First-principles data

r2SCAN+rVV10//rev-vdW-DF2 run on atomic Cl adsorbed on Si-terminated tetragonal MoSi2(112) precovered with 7.3 Si per nm², 1.24 nm² cell (remark: the same calculation in rev-vdW-DF2 missed its lab check on clean surfaces; the surface itself rearranges; the layer rearranges into a lower form than its reference; the search may have missed a lower arrangement of the layer) finished: adsorbate binding energy (negative = attractive) = -3.78 eV, ΔE_ads relative to the clean surface (positive = weaker adsorption) = 0.09 eV
r2SCAN+rVV10 run on freestanding (110)-oriented HfO₂ thin film 8 cation layers thick, cut from the ferroelectric orthorhombic Pca2_1 phase, polar axis c, with 1 × (O replaced by 2 Cl) on each face per 36 Å² cell (remark: not checked against measurements; the k-mesh can miss a band edge) finished: ionization energy averaged over both surfaces = 8.35 eV, electron affinity E_vac − E_C (avg. of both sides) = 3.98 eV, calculated band gap (counting any surface states) = 4.37 eV
PBE0-D3(BJ) run on the gas-phase reaction ZnI2 → ZnI + I finished: ΔH_298K of reaction = 303.1 kJ/mol, Δ_rS(298 K, 1 bar) = 136 J/(mol K)
r2SCAN with HSE06 band edges run on GeSi₃ (P4̄m2, tetragonal), As in an interstitial position, an ordered alloy (remark: a lower state may be missing; this method missed its lab check) finished: most positive stable charge state = 1 e, q_min (lowest stable charge state) = -1 e